At the QSGW with the vertex level, chalcopyrite AgInS2 (I-42d) shows a quasiparticle band gap from QSGW including vertex corrections of 1.85 eV and a minimum direct band gap from QSGW with vertex corrections of 1.85 eV. As measured, it has a band gap of 1.9 eV (chalcopyrite, direct, at unspecified low temperature, electroreflectance) and a band gap of 1.87 eV (chalcopyrite, 300 K).
According to QSGW with the vertex, half-Heusler TiPtGe has a quasiparticle band gap from QSGW including vertex corrections of 1.14 eV and a minimum direct band gap from QSGW with vertex corrections of 1.96 eV.